Simulation summary

amorphous SiO2 film surface with an areal OH density of 4.1/nm², reaction [C2F3O2]* + MoCl5 → Cl* + [C2F3O2]MoCl4 at a full inhibitor layer of CF3COOH (bound by CF3COOH + OH* → C2O2F3* + H2O; 3.4 per nm²), slab cell with a surface area of 1.45 nm² by r2SCAN+rVV10 (remark: not checked against measurements; one patch of a glass that a learned potential made; the slab has a lower form) → transition-state level, with the zero of energy at the separated reactants 1.18 eV, transition-state energy relative to the adsorbed state 1.86 eV, ΔE_rxn (separated reactants → adsorbed products) -0.01 eV, overall energy change of reaction from isolated reactants to isolated products 0.27 eV